1. Cd2S2TeZn(010) [#44], 8.4 Å thick layer: LDA (remark: doubtful: it includes the strain energy of another functional's geometry) γ_surf 0.53 J m⁻²